Simulation summary

Crystal & Symmetry & System & Theory & Result \\
\hline
Cd2MnS3 & Imm2 & (010) surface, 12.1 Å film & MACE-MPA-0 (machine-learned potential) & surface energy per unit area 0.36 J m⁻² \\
Y2Si3N4O3 & P-421m & (100) surface, 3.8 Å film & HSE06@PBE & calculated bandgap 3.85 eV \\
ordered MgGe₀.₅Si₀.₅O₃ & R3, No. 146 & neutral missing O atom (v_O) (site 1 of 2), 40-atom simulation cell & DFT (PBE) & calculated width of the largest electronic gap close to E_F 2.766 eV; calculated HOMO-LUMO gap 2.766 eV \\
Cl2 Sr1 & - & (010) film, thickness ≈ 13 Å, I substituted for the outermost Cl & DFT (PBE) & calculated min. direct gap 3.742 eV \\